Simulation summary

Calculations on Pd2Ba3As4 (C2/m) with r²SCAN+rVV10 yield a Ba 5p PDOS per atom integrated over occupied states of 6.0, a centre of gravity of the occupied Ba 5p states with respect to the Fermi energy of -13.33 eV, a Pd 4d PDOS per atom integrated over occupied states of 9.5, a centre of gravity of the occupied Pd 4d states with respect to the Fermi energy of -2.77 eV, an As 4s PDOS per atom integrated over occupied states of 1.7 and a centre of gravity of the occupied As 4s states with respect to the Fermi energy of -10.73 eV.
Calculations on Sn2AcRbCl8 (P-1) with r²SCAN+rVV10 yield a computed bandgap energy of 4.02 eV.
Calculations on Ti3ZrN4 (Pm-3m) with r²SCAN yield a shortest Ti–N bond length of 2.17 Å and a shortest Zr–N bond length of 2.17 Å.
Calculations on C5H9N3O2 (P21/c) with r²SCAN+rVV10 yield an electron band mass of 2.20 m_e.
With HSE06, we obtain for Sc6Si2TeSe3 (C2/m) a computed band-gap energy (incl. SOC) of 0.00 eV.
Calculations on AuPdZrMg (F-43m) with r²SCAN yield a Bader volume averaged over Mg sites of 5.8 Å³, a Bader volume averaged over Zr sites of 13.9 Å³, a Bader volume averaged over Pd sites of 24.5 Å³ and a Bader volume averaged over Au sites of 27.8 Å³.
With r²SCAN, we obtain for Zr2Ni9Cu (P4/mmm) a (ρλ)_max (worst transport axis) of 41.4 ×10⁻¹⁶ Ω m² and a degree of transport spin polarisation of 3 %.
With r²SCAN, we obtain for V2CuTe2O10 (P-1) an elastic constant C11 of 124 GPa, an elastic constant C12 of 23.0 GPa, an elastic constant C13 of 41.9 GPa, an elastic constant C22 of 103 GPa, an elastic constant C23 of 44.0 GPa and an elastic constant C33 of 187 GPa.